[PBE0] K2NiF4-type dicalcium silicate, (100) in-plane biaxial strain of +2%, no out-of-plane cell relaxation: theoretical direct gap Eg,dir = 7.648 eV, strain energy Es = 10.07 meV/atom, average in-plane normal stress (+ tensile, − compressive) = 7.206 GPa
[r2SCAN+D3(BJ)] ZrPtSTe3 (space group Pm): electronic DOS in a window of about ±0.4 eV centered on the Fermi energy = 0.222 states/eV per atom
[HLE17] MgBa2S2Br2 (space group I4/mmm), +2% (100) biaxial strain: theoretical direct gap Eg,dir = 3.413 eV
[DFT-PBEsol] Rb2CdZrO4 (space group I-4): effective mass of electrons = 0.52 m₀
[DFT-r2SCAN] Pb2Zn2Se3Te (space group C2): average volume per atom = 31.2 Å³/atom
[DFT-PBEsol] ZnMg6O7 (space group R-3m), at a pressure of 8 GPa: average volume per atom = 9.0 Å³/atom
[DFT-r2SCAN] Co2N (space group Pnnm), +0.8% biaxial strain in the (001) plane: minimum optical phonon frequency ω_min at the Γ point (imaginary modes negative) = 114.2 cm^-1
[AM05] Rh2AgZn3 (space group P4/mmm): E_form = -0.31 eV/atom